Q: What does r²SCAN ΔSCF on r²SCAN+rVV10 geometries give for an N atom (in Cl2H2HfN; bonded to 2 H and Hf; accepting an H bond from N) of the adsorbed product of the step N-HfCl3* + NH3 → N-HfCl2(NH2)* + HCl (earlier: HfCl4 binds at N-H and loses Cl as HCl) on β-Si3N4(0001) with 6.0 NH2 and 6.0 NH per nm² (coverage 0.67 per nm²) (remark: its lab check passed, but had no case like this; the product may have lower forms)?
A: The binding energy E_b of the nitrogen 1s level with respect to the vacuum level of the surface without adsorbates (calibrated to one measured line) is 401.16 eV, the N 1s core-level shift with respect to the substrate line is 0.74 eV, the initial-state component of the N 1s binding energy shift with respect to the substrate line is 0.10 eV and the final-state component of the N 1s CLS (referenced to the substrate line) is 0.64 eV.